DFT results

| Crystal | Symmetry | Case | Method | Remark | Result |
|---|---|---|---|---|---|
| non-crystalline In-Zn oxide of metal composition In:Zn = 1:2 | - | Zn atom (bonded to 4 O at 1.89 to 2.04 Å), defect-free, melt-quenched sample 2 | r²SCAN | such values missed their lab check; a learned potential made the glass | ⁶⁷Zn quadrupole coupling constant (C_Q) -17.4 MHz; asymmetry η_Q of the quadrupole coupling tensor 0.81 |
| wurtzite GaN | P63mc, #186 | F–Al defect pair (F_i–Al_Ga), charge +1, Cs symmetry, local vibrational mode: the 5th highest of 7, in a phonon gap | r²SCAN | - | fraction of the mode's kinetic energy on one N atom 1.53 Å from the defect F atom 0.27; fractional contribution to the mode kinetic energy from a N atom in the neighbourhood of the defect 0.23; proportion of the vibrational mode's kinetic energy localised on the aluminum of the defect 0.19; proportion of the vibrational mode's kinetic energy localised on the fluorine of the defect 0.14 |
| CdS | F-43m | extrinsic stacking fault on (111), repeated every 54 Å | HSE06 on r2SCAN geometries | - | computed E_g without the fault 2.108 eV |
| gaseous CBr2I2 | - | name: dibromodiiodomethane | binary-encounter-Bethe (BEB) theory on Hartree-Fock orbitals with an ωB97M-V threshold | not checked against measurements | electron collisional ionisation rate coefficient in a Maxwellian plasma with kT_e = 2 eV 8.1e-16 m³/s; electron collisional ionisation rate coefficient in a Maxwellian plasma with kT_e = 3 eV 6.1e-15 m³/s; electron collisional ionisation rate coefficient in a Maxwellian plasma with kT_e = 5 eV 3.6e-14 m³/s; electron collisional ionisation rate coefficient in a Maxwellian plasma with kT_e = 10 eV 1.6e-13 m³/s |
| near-interface V_O at the 4H-SiC(0001)/Al2O3 interface | - | 3.1 Å into amorphous Al2O3 from interface 2 (C face, (000-1), of 4H-SiC), site bonded to 3 Al | HSE06 | one site in one model | net spin moment, q = +1 1 μB; R_min(Al-Al) across the vacancy (charge +1) 3.01 Å; Hirshfeld spin moment of the Al atom carrying the most spin, charge state +1 0.40 μB |
| amorphous InGaZnO4 generated with a cooling rate of 270 K/ps | - | O atom (neighbours Ga at 2.04 Å (which has 5 O), Zn at 2.10 Å (5 O), In at 2.25 Å (5 O), In at 2.29 Å (5 O); 3.76 Å from the defect) at an O vacancy holding one H (charge -1; as H on metal; the missing O was bonded to 2 In and 2 Zn; nearest metals Zn at 1.9 Å, In at 2.0 Å, In at 2.5 Å, Zn at 2.8 Å and In at 3.5 Å) | LAK ΔSCF on r2SCAN geometries | not checked against measurements; a learned potential made the glass; metals trap two of the electrons, and in HSE06 such forms are almost never as stable as charge +1; includes a lasting rearrangement of the glass; without the cell's charged background, about 0.2 eV higher per unit of positive charge | ΔE_B(O 1s) with respect to the pristine-film O average -0.68 eV |
| polar o-HfO2 with 6.25% of the cations replaced by Al and 1.56% of the O sites left vacant as compensation | - | (001)-oriented film at +2% epitaxial strain, biaxial, one Hf30Al2O63 special quasirandom structure, uniform switching through the t-phase | HSE06 on r2SCAN+rVV10 geometries | the tetragonal structure is no minimum here, so the path may pass by others | computed E_gap (at the transition state) 5.21 eV |
| bare Mo(110) surface | - | reaction [C2H5S]* + MoCl5 → Cl* + [C2H5S]MoCl4 at a full inhibitor layer of ethanethiol (bound by EtSH → C2H5S* + ½ H2; 5.9 per nm²), supercell area of 1.54 nm² | r2SCAN+rVV10 | not checked against measurements; from a constrained structure, not a true saddle; the products lie above the transition state; the top may be a constrained point on the way into the layer | transition-state energy relative to the separated reactants -0.97 eV |
| the gas-phase dissociation FeCp(SiH3)(CO) → Fe(SiH3)(CO) + Cp | - | - | B2GP-PLYP-D3(BJ)//ωB97X-D3(BJ) | not checked against measurements; spin-contaminated | D_0 3.36 eV |
| amorphous HfO2 with 6.7×10¹⁴ OH/cm² | - | full inhibitor layer of diethyl sulfide (bound by Et2S → Et2S*), 2.5 molecules per nm² in a 1.19 nm² surface cell | transition-state theory on ωB97M-V//r2SCAN+rVV10 | r2SCAN+rVV10 missed its lab check on layers' densities and losses; one patch of a glass that a learned potential made; this layer may not form | log10 of the rate constant for non-dissociative desorption in s⁻¹ at 150 °C 8.2; log10 of the rate constant for non-dissociative desorption in s⁻¹ at 250 °C 9.9; log10 of the rate constant for non-dissociative desorption in s⁻¹ at 350 °C 11.0; log10 of the rate constant for non-dissociative desorption in s⁻¹ at 450 °C 11.8 |
| Ti | P63/mmc, #194 | randomly located boron interstitial defects (B_i), 12.0 defects per 100 lattice sites | PBEsol | the lattice partly rebuilt itself on relaxing; a cell changed shape, which a film might not allow | DOS at E_F 1.2 states/(eV atom) |
| B4C | Cm, #8 | Co interstitial (Co_i) | HSE06 | a lower state may be missing; this method missed its lab check on levels | emission FWHM at 300 K for electron capture in charge state +1 0.42 eV |
| PCl3 adsorbed on silicon (100)-(2×1) with one OH and one H on every dimer, the OH groups lined up on the same side of the row | - | coverage 0.85 per nm², reacted: split into PCl2 (on Si) and Cl (on Si), 1 P-Cl bond opened | HSE06-D3//r2SCAN+rVV10 | not checked against measurements; other products may be lower | ΔE_ads, reactive, from the gas phase (exothermic < 0) -1.30 eV |
| wurtzite AlN with Mg on 33.3% of the cation sites and V on 16.7% of the cation sites | - | stress-free, one quasi-random Al24Mg16V8N48 cell | r2SCAN+rVV10 | - | ECN(Al) 3.8; mean bond length of aluminum atoms 1.891 Å; ECN(V) 3.8; mean bond length of vanadium atoms 1.819 Å; ECN(Mg) 3.8; mean bond length of magnesium atoms 2.035 Å |
| nickel–ruthenium neutral-atom pair in isolation | - | lowest-lying state found, central collision (b = 0), energy in the centre-of-mass frame | scalar-relativistic MP2 | not checked against measurements; far from CCSD(T), as second order isn't enough | apsis of the collision at 1 eV 1.602 Å; apsis of the collision at 3 eV 1.530 Å; apsis of the collision at 10 eV 1.404 Å |
| SiO2 on the polar faces of 4H-SiC (model 4) | - | O atom (bonded to 1 H at 1.00 Å and 2 Si at 1.75 to 1.78 Å; bonded to the added H; 0.9 Å into the amorphous SiO2 from the interface at the Si face (0001) of 4H-SiC) at a regular C-C bond with added H (charge +1; 0.2 Å into the 4H-SiC from the interface at the Si face (0001) of 4H-SiC) in a stack | HSE06 ΔSCF | atoms' shifts narrowly missed their lab check; one small model of the interface; the passivant doesn't stay bonded at the defect | core-level shift (CLS) of O 1s from its mean binding energy inside the pristine (defect-free) amorphous SiO2 2.31 eV |